DFT results

[harmonic transition-state theory on rev-vdW-DF2] the reaction CH3CH2C(O)CHCHC* + O* → CH3CHC(O)CHCHC* + OH* on Rh(211) (remark: this method missed its lab check on barriers): log10 of the site-normalized forward rate constant in s⁻¹ at unit coverages, 200 °C = 3.7, log10 of the site-normalized forward rate constant in s⁻¹ at unit coverages, 300 °C = 5.4, log10 of the site-normalized forward rate constant in s⁻¹ at unit coverages, 400 °C = 6.6, log10 of the reverse reaction rate per site in s⁻¹ at unit coverages and 300 °C = 1.8
[harmonic transition-state theory on optB88-vdW//rev-vdW-DF2] SiCl3N(CH3)2_ad → SiCl2N(CH3)2_ad + Cl_ad on TiSi2(021) (C49 phase, Si termination, axes b > c > a) (remark: the same calculation in rev-vdW-DF2 missed its lab check on barriers): log10 of the forward rate constant in s⁻¹ at 200 °C = 3.5, log10 of the forward rate constant in s⁻¹ at 300 °C = 4.9, log10 of the forward rate constant in s⁻¹ at 400 °C = 5.9, log10 of the reverse reaction rate per site in s⁻¹ at unit coverages and 300 °C = -1.9, log10 of the reactive uptake coefficient per gas-surface collision at T = 300 °C = -6.2
[harmonic transition-state theory on rev-vdW-DF2] Rh(C2H4)Cl2(ads) → RhCl2(ads) + C2H4(ads) on mixed-terminated (Al/Rh) RhAl(110) (remark: this method missed its lab check on barriers; DFT didn't follow the whole path): log10 of the forward rate constant in s⁻¹ at 200 °C = 7.8, log10 of the forward rate constant in s⁻¹ at 300 °C = 8.8, log10 of the forward rate constant in s⁻¹ at 400 °C = 9.5, log10 of the reverse reaction rate per site in s⁻¹ at unit coverages and 300 °C = 5.1
[harmonic transition-state theory on RPBE//rev-vdW-DF2] the reaction Si2H6* → SiH3SiH2* + H* on Mo(110) precovered with 2.9 (CH3)3CN per nm², 1.75 nm² cell (remark: it may split as it lands; the saddle is mainly another motion than the bond's breaking; the reactant is unbound in this method, so this means little): log10 of the forward rate constant in s⁻¹ at 200 °C = 3.7, log10 of the forward rate constant in s⁻¹ at 300 °C = 5.1, log10 of the forward rate constant in s⁻¹ at 400 °C = 6.0
[harmonic transition-state theory on optB88-vdW//rev-vdW-DF2] the reaction CH2CHCHC* → CHCHCHC* + H* on Al-terminated γ-TiAl(110) (remark: the same calculation in rev-vdW-DF2 missed its lab check on barriers): log10 of the forward rate constant in s⁻¹ at 200 °C = 7.8, log10 of the forward rate constant in s⁻¹ at 300 °C = 8.7, log10 of the forward rate constant in s⁻¹ at 400 °C = 9.3, log10 of the reverse reaction rate per site in s⁻¹ at unit coverages and 300 °C = 1.8
[harmonic transition-state theory on RPBE//rev-vdW-DF2] reaction Me-amd* + HI* → HMe-amd* + I* on Cu(111), HMe-amd: N,N'-dimethylacetamidine, Me-amd: N,N'-dimethylacetamidinate (remark: probably too high; no saddle, as the path falls straight to the products): log10 of the site-normalized forward rate constant in s⁻¹ at unit coverages, 200 °C = 12.8, log10 of the site-normalized forward rate constant in s⁻¹ at unit coverages, 300 °C = 12.7, log10 of the site-normalized forward rate constant in s⁻¹ at unit coverages, 400 °C = 12.7, log10 of the reverse reaction rate per site in s⁻¹ at unit coverages and 300 °C = 0.0
[harmonic transition-state theory on r2SCAN+rVV10//rev-vdW-DF2] reaction Ru(C2H5)Cp(CO)2* → Ru(cyclo[CCHCHCHCH])(C2H5)(CO)2* + H* on Ru(0001) precovered with 3.8 NH per nm², periodic surface cell of 1.59 square nanometres (remark: the same calculation in rev-vdW-DF2 missed its lab check on clean surfaces' barriers; the barrier may be too high, as the path starts above the reactants' lowest state; may be too fast, as any rise to the separated fragments isn't counted): log10 of the forward rate constant in s⁻¹ at 200 °C = 9.4, log10 of the forward rate constant in s⁻¹ at 300 °C = 10.0, log10 of the forward rate constant in s⁻¹ at 400 °C = 10.4, log₁₀ of the reaction probability per gas-surface collision at 300 °C, without blocking by the layer = 0.0
[harmonic transition-state theory on optB88-vdW//rev-vdW-DF2] reaction chd* → cyclo[CH2CHCHCHCHCH]* + H* on Si-terminated Mo5Si3(110), chd: 1,3-cyclohexadiene (remark: the same calculation in rev-vdW-DF2 missed its lab check on barriers; the barrier may be too low, as DFT didn't follow the whole path): log10 of the forward rate constant in s⁻¹ at 200 °C = 4.4, log10 of the forward rate constant in s⁻¹ at 300 °C = 6.0, log10 of the forward rate constant in s⁻¹ at 400 °C = 7.1, log10 of the reverse reaction rate per site in s⁻¹ at unit coverages and 300 °C = 6.5, log10 of the reactive uptake coefficient per gas-surface collision at T = 300 °C = 0.0
[harmonic transition-state theory on RPBE//rev-vdW-DF2] *SiClCH3 → *CH3 + *SiCl on the Si-terminated (10-12) facet of TaSi2 (remark: a lower path, on which other bonds change too, may exist): log10 of the forward rate constant in s⁻¹ at 200 °C = -1.6, log10 of the forward rate constant in s⁻¹ at 300 °C = 0.9, log10 of the forward rate constant in s⁻¹ at 400 °C = 2.7, log10 of the reverse reaction rate per site in s⁻¹ at unit coverages and 300 °C = 0.1
[harmonic transition-state theory on rev-vdW-DF2] H abstraction from NH3* by Me-amd* yielding NH2* and HMe-amd* on the (111) surface of iridium, HMe-amd: N,N'-dimethylacetamidine, Me-amd: N,N'-dimethylacetamidinate (remark: this method missed its lab check on barriers): log10 of the site-normalized forward rate constant in s⁻¹ at unit coverages, 200 °C = 3.0, log10 of the site-normalized forward rate constant in s⁻¹ at unit coverages, 300 °C = 4.3, log10 of the site-normalized forward rate constant in s⁻¹ at unit coverages, 400 °C = 5.2, log10 of the reverse reaction rate per site in s⁻¹ at unit coverages and 300 °C = 10.7
[harmonic transition-state theory on optB88-vdW//rev-vdW-DF2] the reaction CH4* → CH3* + H* on Co/Si-terminated CoSi2(110) (remark: the same calculation in rev-vdW-DF2 missed its lab check on barriers): log10 of the forward rate constant in s⁻¹ at 200 °C = 0.5, log10 of the forward rate constant in s⁻¹ at 300 °C = 2.2, log10 of the forward rate constant in s⁻¹ at 400 °C = 3.4, log10 of the reverse reaction rate per site in s⁻¹ at unit coverages and 300 °C = 5.3, log10 of the reactive uptake coefficient per gas-surface collision at T = 300 °C = -8.8
[harmonic transition-state theory on optB88-vdW//rev-vdW-DF2] Al(C2H5)2(ads) → Al(C2H5)(ads) + C2H5(ads) on mixed-terminated (Al/Co) CoAl(110) (remark: the same calculation in rev-vdW-DF2 missed its lab check on barriers): log10 of the forward rate constant in s⁻¹ at 200 °C = 12.3, log10 of the forward rate constant in s⁻¹ at 300 °C = 12.3, log10 of the forward rate constant in s⁻¹ at 400 °C = 12.4, log10 of the reverse reaction rate per site in s⁻¹ at unit coverages and 300 °C = 8.6
[harmonic transition-state theory on r2SCAN+rVV10//rev-vdW-DF2] reaction BC* → B* + C* on Ni/Si-terminated NiSi(111) (remark: the same calculation in rev-vdW-DF2 missed its lab check on barriers): log10 of the forward rate constant in s⁻¹ at 200 °C = -1.0, log10 of the forward rate constant in s⁻¹ at 300 °C = 1.5, log10 of the forward rate constant in s⁻¹ at 400 °C = 3.2
[harmonic transition-state theory on optB88-vdW//rev-vdW-DF2] dissociation of adsorbed WO(N(CH3)2) into adsorbed WO and adsorbed N(CH3)2 on W(110) (remark: the same calculation in rev-vdW-DF2 missed its lab check on barriers): log10 of the forward rate constant in s⁻¹ at 200 °C = 0.7, log10 of the forward rate constant in s⁻¹ at 300 °C = 2.9, log10 of the forward rate constant in s⁻¹ at 400 °C = 4.4, log10 of the reverse reaction rate per site in s⁻¹ at unit coverages and 300 °C = 9.8
[harmonic transition-state theory on rev-vdW-DF2] reaction Al(N(CH3)2)(dmap)* → Al(dmap)* + N(CH3)2* on Al-terminated θ-CuAl2(001), dmap: 1-dimethylamino-2-propoxide (remark: this method missed its lab check on barriers; the saddle has no imaginary mode on a rigid slab): log10 of the forward rate constant in s⁻¹ at 200 °C = 6.2, log10 of the forward rate constant in s⁻¹ at 300 °C = 7.6, log10 of the forward rate constant in s⁻¹ at 400 °C = 8.5, log10 of the reverse reaction rate per site in s⁻¹ at unit coverages and 300 °C = 8.3
[harmonic transition-state theory on r2SCAN+rVV10//rev-vdW-DF2] reaction RuH* → Ru* + H* on Ru/Si-terminated CsCl-type RuSi(110) (remark: the same calculation in rev-vdW-DF2 missed its lab check on barriers): log10 of the forward rate constant in s⁻¹ at 200 °C = 9.9, log10 of the forward rate constant in s⁻¹ at 300 °C = 10.5, log10 of the forward rate constant in s⁻¹ at 400 °C = 10.9, log10 of the reverse reaction rate per site in s⁻¹ at unit coverages and 300 °C = 10.8